## prereaction complex for the ligand exchange InF₃(g) + SiCl₄(g) → InClF₂(g) + SiCl₃F(g), spin singlet
r2SCAN-D4//ωB97X-D3(BJ) results
remark: not checked against measurements
298 K enthalpy referenced to the isolated reactants: -40.9 kJ/mol

## the reactant complex of the gas-phase abstraction Ga(CH3)3 + O → Ga(CH2)(CH3)2 + OH, triplet
ωB97M-V//ωB97X-D3(BJ) results
remark: not checked against measurements
298 K enthalpy referenced to the isolated reactants: -110.5 kJ/mol

## entrance complex for the Ga(C₂H₄)(C₂H₅)₂ + CHF₃ abstraction channel of the gas-phase Ga(C₂H₅)₃ + CF₃ reaction, spin doublet
PBE0-D3(BJ)//ωB97X-D3(BJ) results
remark: not checked against measurements
298 K enthalpy referenced to the isolated reactants: -9.6 kJ/mol

## intermediate of the gas-phase ligand exchange Ta((CH3)3CN)(N(CH3)2)3 + SiH2Cl2 → TaH((CH3)3CN)(N(CH3)2)2 + SiHCl2N(CH3)2, singlet state, off-pathway, with both old and new bonds present
ωB97M-V//ωB97X-D3(BJ) results
remark: not checked against measurements
298 K enthalpy referenced to the isolated reactants: -33.3 kJ/mol

## reactant complex of the gas-phase protolysis TaH3Cp2 + HBr → TaH3CpBr + CpH, spin singlet
ωB97M-V//ωB97X-D3(BJ) results
remark: not checked against measurements
298 K enthalpy referenced to the isolated reactants: -28.2 kJ/mol

## product complex of the gas-phase protolysis Hf(N(CH3)2)3Cp + HCl → Hf(N(CH3)2)2CpCl + HN(CH3)2, spin singlet
PBE0-D3(BJ)//ωB97X-D3(BJ) results
remark: not checked against measurements
298 K enthalpy referenced to the isolated reactants: -151.2 kJ/mol

## reactant complex of the gas-phase protolysis YCp3 + HCOOH → Y(HCOO)Cp2 + CpH, spin singlet
r2SCAN-D4//ωB97X-D3(BJ) results
remark: not checked against measurements
298 K enthalpy referenced to the isolated reactants: -63.3 kJ/mol

## entrance-channel complex of gas-phase protonolysis, MoOF₄ + CH₃CH(CH₃)OH → MoO(CH₃CH(CH₃)O)F₃ + HF, spin singlet
PW6B95-D3(BJ)//ωB97X-D3(BJ) results
remark: not checked against measurements
298 K enthalpy referenced to the isolated reactants: -77.6 kJ/mol

## product complex for the gas-phase ligand-exchange reaction MoCl₄ + GeH₄ → MoHCl₃ + GeH₃Cl, triplet state
r2SCAN-D4//ωB97X-D3(BJ) results
remark: not checked against measurements
298 K enthalpy referenced to the isolated reactants: 32.4 kJ/mol

## reactant-side complex (gas-phase insertion, IrH(PF₃)₄ + SiH₂ → Ir(SiH₃)(PF₃)₄), spin singlet
PW6B95-D3(BJ)//ωB97X-D3(BJ) results
remark: not checked against measurements
298 K enthalpy referenced to the isolated reactants: -71.3 kJ/mol

## intermediate of the gas-phase ligand exchange Ni(acac)2 + Al(CH3)3 → Ni(acac)(CH3) + Al(acac)(CH3)2, triplet, with both the old and the new bonds; acac: acetylacetonate
PBE0-D3(BJ)//ωB97X-D3(BJ) results
remark: not checked against measurements; a ground state's spin is unsure
298 K enthalpy referenced to the isolated reactants: -111.3 kJ/mol

## intermediate of the gas-phase ligand exchange Nb((CH3)3CN)(N(CH3)2)3 + Al(CH3)2Cl → Nb((CH3)3CN)(N(CH3)2)2Cl + Al(N(CH3)2)(CH3)2, in the singlet state, with the new bonds and those yet to be cleaved
PW6B95-D3(BJ)//ωB97X-D3(BJ) results
remark: not checked against measurements
298 K enthalpy referenced to the isolated reactants: -154.6 kJ/mol

## reactant complex of the gas-phase abstraction Co(Me-amd)2 + OH → Co(CH3NC(CH2)NCH3)(Me-amd) + H2O, quintet; Me-amd: N,N'-dimethylacetamidinate
PBE0-D3(BJ)//ωB97X-D3(BJ) results
remark: not checked against measurements
298 K enthalpy referenced to the isolated reactants: -172.8 kJ/mol

## post-reaction complex of the silylation InF₃ + SiH₂Cl₂ → In(SiHCl₂)F₂ + HF in the gas phase, spin singlet
PBE0-D3(BJ)//ωB97X-D3(BJ) results
remark: not checked against measurements
298 K enthalpy referenced to the isolated reactants: -74.6 kJ/mol

## prereaction complex for the ligand exchange HfH₃Cl(g) + AlH₃(g) → HfH₄(g) + AlH₂Cl(g), spin singlet
ωB97M-V//ωB97X-D3(BJ) results
remark: not checked against measurements
298 K enthalpy referenced to the isolated reactants: -173.0 kJ/mol

## product complex for the gas-phase ligand-exchange reaction WH₂Cl₄ + AlH₃ → WH₃Cl₃ + AlH₂Cl, spin singlet
PBE0-D3(BJ)//ωB97X-D3(BJ) results
remark: not checked against measurements
298 K enthalpy referenced to the isolated reactants: -234.5 kJ/mol

## encounter complex in the gas-phase protolytic reaction of Zr(CH₃O)₃Cl with CH₃OH yielding Zr(CH₃O)₄ and HCl, spin singlet
ωB97M-V//ωB97X-D3(BJ) results
remark: not checked against measurements
298 K enthalpy referenced to the isolated reactants: -56.4 kJ/mol

## entrance-channel complex of the gas-phase Ru(C₆H₆) + PH₃ → RuH(C₆H₆)(PH₂) oxidative addition, triplet state
ωB97M-V//ωB97X-D3(BJ) (ωB97X-V for some structures) results
remark: not checked against measurements
298 K enthalpy referenced to the isolated reactants: -138.4 kJ/mol

## reactant complex of the gas-phase protolysis MoCp2Cl2 + HI → MoCp2ClI + HCl, spin singlet
PBE0-D3(BJ)//ωB97X-D3(BJ) results
remark: not checked against measurements
298 K enthalpy referenced to the isolated reactants: -40.9 kJ/mol

## product complex for the gas-phase ligand-exchange reaction PtHCl(CO)₂ + AlH₃ → PtH₂(CO)₂ + AlH₂Cl, spin singlet
ωB97M-V//ωB97X-D3(BJ) results
remark: not checked against measurements
298 K enthalpy referenced to the isolated reactants: -186.4 kJ/mol

## the reactant complex of the gas-phase protolysis AlH(CH3)Cl + HCl → AlHCl2 + CH4, singlet
ωB97M-V//ωB97X-D3(BJ) results
remark: not checked against measurements
298 K enthalpy referenced to the isolated reactants: -28.1 kJ/mol

## intermediate in the gas-phase formation of WO(CH₃)₄ and Al(CH₃)₂F from WO(CH₃)₃F and Al(CH₃)₃ via ligand exchange, in the singlet state, with the new bonds and those yet to be cleaved
r2SCAN-D4//ωB97X-D3(BJ) (ωB97X-V for some structures) results
remark: not checked against measurements
298 K enthalpy referenced to the isolated reactants: -80.2 kJ/mol

## prereaction complex for the ligand exchange TaH₃Br₂(g) + AlH₃(g) → TaH₄Br(g) + AlH₂Br(g), spin singlet
PW6B95-D3(BJ)//ωB97X-D3(BJ) results
remark: not checked against measurements
298 K enthalpy referenced to the isolated reactants: -166.0 kJ/mol

## the product complex of the gas-phase ligand exchange Pt(CH3)2(cod) + BCl3 → Pt(CH3)(cod)Cl + BCl2CH3, singlet; cod: 1,5-cyclooctadiene
ωB97M-V//ωB97X-D3(BJ) results
remark: not checked against measurements
298 K enthalpy referenced to the isolated reactants: -91.9 kJ/mol

## reactant complex of the gas-phase abstraction Cu(dmap)2 + CH3 → Cu(CH3N(CH3)CHCH(CH3)O)(dmap) + CH4, singlet; dmap: 1-dimethylamino-2-propoxide
ωB97M-V//ωB97X-D3(BJ) results
remark: not checked against measurements
298 K enthalpy referenced to the isolated reactants: -28.1 kJ/mol

## encounter complex in the gas-phase protolytic reaction of YCl₃ with HCOOH yielding Y(HCOO)Cl₂ and HCl, spin singlet
ωB97M-V//ωB97X-D3(BJ) results
remark: not checked against measurements
298 K enthalpy referenced to the isolated reactants: -150.2 kJ/mol

## prereaction complex for the ligand exchange Ta(CH₃)₃Cl₂(g) + Zn(C₂H₅)₂(g) → Ta(C₂H₅)(CH₃)₂Cl₂(g) + Zn(C₂H₅)(CH₃)(g), spin singlet
ωB97M-V//ωB97X-D3(BJ) results
remark: not checked against measurements
298 K enthalpy referenced to the isolated reactants: -14.1 kJ/mol

## the reactant complex of the gas-phase ligand exchange CuI + BCl3 → CuCl + BCl2I, singlet
PW6B95-D3(BJ)//ωB97X-D3(BJ) results
remark: not checked against measurements
298 K enthalpy referenced to the isolated reactants: -63.1 kJ/mol

## the product complex of the gas-phase ligand exchange HfI4 + In(CH3)3 → Hf(CH3)I3 + In(CH3)2I, singlet
r2SCAN-D4//ωB97X-D3(BJ) results
remark: not checked against measurements
298 K enthalpy referenced to the isolated reactants: -73.0 kJ/mol

## the reactant complex of the gas-phase protolysis NiCl2 + CH3CH(CH3)OH → Ni(CH3CH(CH3)O)Cl + HCl, triplet
r2SCAN-D4//ωB97X-D3(BJ) results
remark: not checked against measurements
298 K enthalpy referenced to the isolated reactants: -99.1 kJ/mol

## product complex for the gas-phase ligand-exchange reaction AlH(CH₃)₂ + BBr₃ → AlH(CH₃)Br + BBr₂CH₃, spin singlet
r2SCAN-D4//ωB97X-D3(BJ) results
remark: not checked against measurements
298 K enthalpy referenced to the isolated reactants: -238.1 kJ/mol

## product complex of the gas-phase ligand exchange Ir(acac)(CO)2 + TiCl4 → IrCl(CO)2 + Ti(acac)Cl3, singlet; acac: acetylacetonate
PBE0-D3(BJ)//ωB97X-D3(BJ) results
remark: not checked against measurements
298 K enthalpy referenced to the isolated reactants: -89.1 kJ/mol